Simulation summary

HSE06 hybrid DFT gives Ba2CdAs2 (Ibam) a lattice constant a of 7.210 Å, a length of lattice vector b of 13.51 Å, a cell length c of 6.729 Å, a density of 5.441 g/cc, a mean nearest-neighbor separation of 2.999 Å and an average nearest-neighbor distance around As (CN = 2) of 2.763 Å.
HSE06 hybrid DFT gives Ge substituting for As (site 1 of 2) in Ga5As3Se3 (Pmm2) (1 in 12) (remark: doubtful) a total spin moment per cell of 0.000 Bohr magnetons and a maximum local spin moment of 0.000 Bohr magnetons.
DFT (PBEsol) predicts that Cu4In3Bi (Pmm2) has a V/N of 18.8 Å3/atom.
r2SCAN meta-GGA predicts that a tantalum-on-yttrium substitution (TaY) (13-fold site) in Y-Ir-Au compound Y4Ir3Au (P4/mmm) (x_Ta = 6.25%) has a lattice constant a of 3.421 Å, a cell length c of 14.04 Å, an average nearest-neighbor distance at the 13-coordinate dopant site of 3.035 Å and a volume change per atom of -0.847 %.
DFT (PBEsol) predicts that a neutral sulfur vacancy (VS) in ordered PbS0.25Se0.75 (Imm2) (32-atom supercell, elemental reference states) has a ΔEf of 2.17 eV.
DFT (PBEsol) predicts that neutral antisite titanium on the iridium sublattice (TiIr) (site 3 of 3) in La2TiIr4P3 (lanthanum titanium iridium phosphide) (P-4m2) (30-atom supercell, elemental reference states) has a ΔEf of 2.56 eV.
AM05 gives Y4Sc2O9 (P21/c) a calculated energy band gap of 3.80 eV.
r2SCAN meta-GGA predicts that Al2Si2SO5 (Cm) (remark: doubtful) has a direction-averaged hole mass mh (harmonic mean) of 2.116 m0.
PET-OMat-S (machine-learned potential) gives the Sr-Ca-Ag compound SrCaAg (C2/m) a K0 of 22 GPa.
MACE-MPA-0 (machine-learned potential) gives the (100) surface of V-Co-Ni compound VCo3Ni4 (I4/mmm) (t_film = 8.6 Å) a specific surface energy of 2.56 J m⁻².
HSE06 hybrid DFT predicts that the CuScSrSSe2 (110) surface (Cmcm) (t_film = 7.5 Å) has a conduction band minimum below the vacuum level of 2.97 eV.
DFT (PBEsol) gives the ordered W0.1Mo0.9 (110) surface (P4/mmm) (t_film = 4.4 Å) a specific surface energy of 3.04 J m⁻².
DFT (PBEsol) gives a neutral In-on-Gd antisite in GdInO3 (Pnma) (40-atom cell) a total spin moment per cell of 49 Bohr magnetons and a maximum local spin moment of 6.861 Bohr magnetons.
r2SCAN meta-GGA predicts that Sr4Bi2O (strontium bismuth oxide) (P2_1/m) has a calculated widest band gap in the vicinity of the Fermi level of 0.498 eV and a calculated energy separation between the highest filled and lowest empty states of 0.498 eV.
DFT (PBEsol) gives a (001) film of AuBiO2 (about 12 Å thick (on the ordered crystal's own axes), with Sb for the outermost Bi) an IP of 5.19 eV.
HSE06 hybrid DFT gives In substituting for Al in Nb2WAlC2 (P63mc) (1 in 8) a ΔE_sub of 0.68 eV.